DFT results

With HSE06, we obtain for hexagonal Cu3 Zr1 (10-10) [P6_3/mmc, no. 194] (9.7 Å thick) a N(E) within ~0.2 eV of EF of 0.392 states/eV per atom.

With PBEsol, we obtain for Zn substituting for Al in In2AlSb3 [Cmc21] (1 in 4) a substitution energy of 0.18 eV.